{"compound": "LiCaN", "space_group": "Pnma, No. 62", "method": "r²SCAN+rVV10", "magnetic moment per atom [μB/atom]": 0.00}
{"compound": "ThPS", "space_group": "P4/nmm, No. 129", "method": "r2SCAN meta-GGA", "magnetic moment per atom [μB/atom]": 0.00}
{"compound": "LuAl", "space_group": "Pbcm, No. 57", "method": "r2SCAN meta-GGA", "magnetic moment per atom [μB/atom]": 0.00}
{"compound": "Ti2VIn", "space_group": "P4/mmm, No. 123", "method": "r2SCAN meta-GGA", "magnetic moment per atom [μB/atom]": 0.00}